- (10-10)-plane 180° domain wall of wz-Al0.954La0.046N, IDB* zigzag inversion boundary, a single random decoration of 216 lattice sites: PBEsol on r2SCAN+rVV10 geometries (remark: not checked against measurements) domain wall formation energy per unit area 214 mJ/m², mean barrier for sideways motion of the flat domain wall by one step 482 mJ/m²
- reaction in which HO2⁻ in water oxidizes the silicon–silicon bond of the Si model cluster SiH2(SiH3)-SiH3, with 3 extra water molecules treated explicitly, 1 mol L⁻¹ etchant, oxidation via a multistep mechanism: ωB97M-V/C-PCM//B3LYP-D4 (remark: this method missed its lab check) ΔG(separated reactants → reactant complex) at 25 °C 24.4 kJ mol⁻¹, ΔG_TS1 relative to the sum of the isolated reactants (Si–O bond making, T = 25 °C) 25.1 kJ mol⁻¹, ΔG(INT) vs. separated reactants (bond intact, 25 °C) 14.2 kJ mol⁻¹, Gibbs energy at 25 °C of the 2nd TS (forming bond Si–O, breaking bonds Si–Si and O–O) minus that of the separated reactants 42.4 kJ mol⁻¹, G_rel of the product complex (25 °C, reference: infinitely separated reactants) -498.2 kJ mol⁻¹
- the aqueous equilibrium [La(H2O)9]³⁺ + SO4²⁻ ⇌ [La(SO4)(H2O)7]⁺ + 2 H2O, ligand, in any protonation state: sulfate: ωB97M-V/SMD//B3LYP-D4 with no outer waters (remark: this method missed its lab check; the method's mean absolute error on like measurements is 8.1 log units) log10 of the association constant at 25 °C 10.6, ΔrG⦵(25 °C) -60.7 kJ mol⁻¹
- amorphous In-Ga-Zn oxide (In:Ga:Zn = 1:3:2), Ga atom (bonded to 4 O; 2.51 Å from the defect) at interstitial H (charge -1; as a hydroxyl; nearest metals Ga at 2.4 Å, Ga at 2.5 Å, Ga at 2.5 Å, Ga at 2.7 Å and In at 3.3 Å): DFT-r2SCAN (remark: such values missed their lab check; a learned potential made the glass; it may ionize in a larger cell; metals trap two of the electrons, and in HSE06 such forms are almost never as stable as charge +1) nuclear quadrupole coupling constant C_Q of ⁷¹Ga -32.5 MHz, EFG asymmetry parameter η 0.44
- interstitial H in amorphous In-Ga-O with an In/Ga atomic ratio of 2/1, realization no. 5 of the 180-atom cell: DD-PBE0 + transition-state theory with r2SCAN prefactors (remark: a learned potential made the glass; the activation energy is too high, to judge by measurements) Ea of defect diffusion in charge state +1, 100–400 °C 1.18 eV, log₁₀(D₀ / cm² s⁻¹) for charge state +1, 100–400 °C -1.7
- one Re atom on unsupported monolayer h-BN with one missing N atom, where the adatom comes to rest from above, 2D periodic sheet model with 71 atoms: r2SCAN+rVV10 absolute HOMO level on the vacuum scale, atom side -4.34 eV, LUMO energy relative to the vacuum level on the atom's side -2.86 eV
- PtAl2 [Fm-3m], aluminum vacancy: RPBE (remark: the same calculation in r2SCAN missed its lab check on diffusion in compounds) migration energy barrier 0.91 eV, Ea of diffusion including the defect formation energy, stoichiometric compound at 300 °C 2.70 eV
- a-InGaZnO (In:Ga:Zn = 5:1:6), Zn atom (bonded to 4 O; 3.66 Å from the defect) at interstitial H (charge -1; as H on metal; nearest metals In at 2.1 Å, In at 2.2 Å, In at 2.2 Å, In at 2.9 Å and Zn at 2.9 Å): LAK on r2SCAN geometries (remark: such values missed their lab check; a learned potential made the glass; usually not the lowest form at this charge) ⁶⁷Zn quadrupole coupling constant (C_Q) -13.5 MHz
- an isolated pair of neutral Cr and Tl atoms, lowest electronic state found, relative to the separate atoms: scalar-relativistic PBE0 (remark: not checked against measurements; lacks spin-orbit coupling, which matters here) pair potential V(r) at r = 1.6 Å 16.93 eV, pair potential V(r) at r = 1.8 Å 7.307 eV, pair potential V(r) at r = 2 Å 2.876 eV, pair potential V(r) at r = 2.2 Å 0.800 eV, pair potential V(r) at r = 2.4 Å -0.297 eV, pair potential V(r) at r = 2.6 Å -0.778 eV
- gas-phase reaction SiCl2(NH2)2 → SiCl(NH2)2 + Cl: ωB97M(2)//PBE0-D3(BJ) BDE at 298 K 484.8 kJ mol⁻¹
- the gas-phase ion-pair formation e⁻ + Hdmae → CH2NMe2⁺ + CH2OH⁻ + e⁻, parent molecule: 2-dimethylaminoethanol: CCSD(T)//ωB97X-D3(BJ) (remark: not checked against measurements) thermodynamic threshold energy at 0 K 9.07 eV
- amorphous Al2O3 with 7.2 OH/nm², W(CO)6 adsorbed, slab cell with a surface area of 1.11 nm²: r2SCAN+rVV10 (remark: includes a surface proton's move; one patch of a glass that a learned potential made; the slab has a lower form) adsorption-induced change in cell dipole moment, positive with the positive end outward -0.06 e Å, vibrational zero-point term in the adsorption energy 0.03 eV, harmonic adsorption entropy at 250 °C and 1 bar -180 J/(mol K)
- aqueous equilibrium [Cu(SO4)(H2O)3]⁻ + SO4²⁻ ⇌ [Cu(SO4)2]³⁻ + 3 H2O, ligand, in any protonation state: sulfate: PBE0-D3(BJ)/SMD//B3LYP-D4 with no outer waters (remark: the same calculation in ωB97M-V/SMD missed its lab check; the method's mean absolute error on like measurements is 8.8 log units) log10 of the association constant at 25 °C 5.0
- free-standing (110) slab of nonpolar orthorhombic (Pbcn) HfO2 with 4 cation layers, indexed in a 4.9 × 5.7 × 5.2 Å basis, double-sided H2O adsorption, 2 per side per 39 Å² cell: LDA on r2SCAN+rVV10 geometries (remark: not checked against measurements; sensitive to the arrangement of H) absolute difference in E_vac between the top and bottom surfaces 0.01 eV
- C54 TiSi2(001) / 7 atomic planes of N-terminated rock-salt TiN(111) / C54 TiSi2(001) junction, bottom crystal first, 3:7:3 matched surface cells, up to 3% strain, close-packed rows rotated 18° in the second crystal and 18° from those in the third, indexed with a < b < c: DFT-PBEsol (remark: the same calculation in r2SCAN missed its lab check; an idealized interface) adhesion work between TiN and the top TiSi2 3.31 J/m2
- otherwise H-terminated Si(110), reaction SiH2CH3* + H* → SiH2* + CH4(g) (elimination from an adsorbed fragment; the group's CH3 leaves with the other site's H) at two bonded surface atoms (Si-SiH2CH3 and Si-H), lateral cell size 1.25 nm²: rev-vdW-DF2//r2SCAN+rVV10 (remark: not checked against measurements) reaction barrier 2.68 eV
- monoclinic ZrO2 [P2_1/c], chromium dopant on a zirconium site, μ_tot(q = +1) = 1 μB, μ_tot(q = 0) = 2 μB: HISS (remark: this method missed its lab check) (+1/0) charge transition level above the VBM 0.95 eV, (+1/0) charge transition level below the CBM 5.18 eV
- gaseous GeH2(NH3), name: amminedihydridogermanium: binary-encounter-Bethe (BEB) theory on Hartree-Fock orbitals with an ωB97M-V threshold (remark: not checked against measurements) total ionisation cross section σ_ion for 50 eV electrons 8.28 Å², total ionisation cross section σ_ion for 70 eV electrons 8.21 Å², total ionisation cross section σ_ion for 100 eV electrons 7.58 Å², total ionisation cross section σ_ion for 200 eV electrons 5.61 Å², total ionisation cross section σ_ion for 500 eV electrons 3.14 Å², total ionisation cross section σ_ion for 1000 eV electrons 1.86 Å²
- methylated amorphous SiO2 with 2.8 Si-CH3/nm² and 1.4 OH/nm² (model of SiOCH), tricarbonyl(trimethylenemethane)ruthenium adsorbed on a full inhibitor layer of bis(dimethylamino)dimethylsilane (bound by SiMe2(NMe2)2 + H* → SiC4H12N* + C2H7N; 0.7 per nm²), 1.45 nm² periodic slab, gas held at 10 Pa: transition-state theory on rev-vdW-DF2//r2SCAN+rVV10 (remark: not checked against measurements; one patch of a glass that a learned potential made; the slab may have a lower form; with estimated vibrations) log10 of the equilibrium fractional coverage by the intact molecule at 250 °C, ignoring reactions -9.3
- surface step CH3CCH(ads) → CH3CC(ads) + H(ads) on CsCl-structured RuSi(110) with mixed Ru/Si termination: rev-vdW-DF2 (remark: not checked against measurements) reaction energy E_rxn, non-interacting separate adsorbates 0.27 eV
- Ga2O3 in the amorphous state, Ga atom (bonded to 4 O; 2.84 Å from the defect) at an O vacancy holding one H (charge -1; as H on metal; the missing O was bonded to 3 Ga; nearest metals Ga at 1.1 Å, Ga at 1.6 Å, Ga at 2.5 Å, Ga at 3.1 Å and Ga at 3.4 Å): DFT-r2SCAN (remark: not checked against measurements; a learned potential made the glass; metals trap two of the electrons, and in HSE06 such forms are almost never as stable as charge +1; without the cell's charged background, about 0.2 eV higher per unit of positive charge; with the core hole its sign may differ) initial-state contribution to the Ga 1s binding energy shift from the average over Ga atoms in the defect-free film 0.17 eV, initial-state contribution to the Ga 1s binding energy shift, referenced to the same atom with no defect present 0.04 eV
- a rearranged form of amorphous Si3N4 with NH2 and NH, after replacing 2.6 NH2 per nm² by F, 1.16 nm² cell: r2SCAN+rVV10 (remark: one patch of a glass that a learned potential made) surface-modification-induced change in vacuum level relative to the electrostatic potential at the slab center 0.81 eV
- interstitial H near the SiO2/Si0.5Ge0.5(001) interface, with Si0.5Ge0.5 strained to match Si, distance to interface 1 = 5.6 Å, in a-SiO2, CN(O) = 1 at q = +1, CN(Si) = 1 at q = -1: DFT-HSE06 (remark: one site in one model) total spin magnetisation in charge state 0 1 Bohr magnetons, IAO charge of the H atom, charge state 0 0.01 e, maximum Hirshfeld spin moment on a single atom (H), charge state 0 0.75 Bohr magnetons
- gas-phase reaction Ga(OtBu)3 + NH3 → Ga(NH2)(OtBu)2 + tBuOH: PBE0-D3(BJ) (remark: not checked against measurements; the saddle lies below the separated products; the reactants first form a complex; the barrier from the reactants' complex may be much higher) one-step activation enthalpy at 298 K relative to the separated reactants -30.4 kJ mol⁻¹, entropy of activation at 298 K and 1 bar (elementary step, from separated reactants) -152 J/(mol K)
- gas-phase protonolysis TS for GeCl4 + HCOOH → GeCl3OCHO + HCl, singlet-state reaction: ωB97X-D3(BJ) breaking germanium–chlorine bond distance 2.65 Å, Mayer bond order of the breaking Ge–Cl bond 0.46, breaking hydrogen–oxygen bond distance 1.23 Å, Mayer bond order of the breaking H–O bond 0.42, r_Ge–O (forming bond) 1.86 Å, Mayer bond order (MBO) of the Ge–O bond being formed 0.72
- Y_Al substitutional defect at the 180° DW on (10-10) in wz-AlN, zigzag IDB* model, biaxial basal strain Δa/a = -2%, one defect (q = 0) in each 92 Å² of wall: r2SCAN on r2SCAN+rVV10 geometries (remark: not checked against measurements) domain-wall binding energy of the defect (positive = bound) 0.050 eV, abs(E_domain 1 − E_domain 2) of the defect 0.000 eV
- reaction RuF5* + AlH2* → RuF4* + AlH2F* on the Al-terminated RuAl(100) surface: r2SCAN+rVV10//rev-vdW-DF2 (remark: this method puts whole depositions too far uphill) reaction energy E_rxn, non-interacting separate adsorbates -2.38 eV
- gaseous GaMe(NiPr2), name: (diisopropylamido)(methyl)gallium: binary-encounter-Bethe (BEB) theory on Hartree-Fock orbitals with an ωB97M-V threshold (remark: not checked against measurements) electron collisional ionisation rate coefficient in a Maxwellian plasma with kT_e = 2 eV 8.9e-16 m³/s, electron collisional ionisation rate coefficient in a Maxwellian plasma with kT_e = 3 eV 5.5e-15 m³/s, electron collisional ionisation rate coefficient in a Maxwellian plasma with kT_e = 5 eV 3.2e-14 m³/s, electron collisional ionisation rate coefficient in a Maxwellian plasma with kT_e = 10 eV 1.6e-13 m³/s
- gaseous [Zr(NMe2)4]2: PBE0-D3(BJ) smallest Zr-N interatomic distance, central atom to ligand 2.056 Å, maximum centre–ligand Zr–N bond distance 2.433 Å, central Zr atomic charge from intrinsic atomic orbitals 1.39 e, net atomic charge of the central zirconium atom by Bader partitioning 2.42 e, M···M distance (M = central atom) 3.606 Å
- Ru(0001) (clean surface), reaction Ru(EtCp)(NC4H4) → C11H12NRu* + H* (by C-H scission; Ru(EtCp)(NC4H4) = (ethylcyclopentadienyl)(pyrrolyl)ruthenium) at a full inhibitor layer of aniline (bound by aniline → C6H6N* + ½ H2; 1.9 per nm²), slab cell with a surface area of 1.57 nm²: optB88-vdW//r2SCAN+rVV10 (remark: not checked against measurements; a spectator ligand has slipped on or left its metal; the inhibitors move aside, over an unknown barrier) energy of the transition state with respect to the separated reactants -0.80 eV, activation barrier relative to the adsorbed state 0.93 eV, ΔE‡ shift of the TS level by the inhibitor (inhibited − uninhibited, best site on each) 2.13 eV
- the gas-phase dissociative electron attachment e⁻ + HfF3(OH) → HfF2(OH) + F⁻: ωB97M-V//ωB97X-D3(BJ) (remark: not checked against measurements) thermodynamic threshold energy at 0 K 3.61 eV
- Mg-doped wurtzite ZnO with Mg on 33.3% of cation sites, (0001) film, equibiaxial strain +1%, one SQS realization, cell contents Zn32Mg16O48: DFT-PBEsol (remark: not checked against measurements) thickness-mode electromechanical coupling coefficient kt² 14.9 %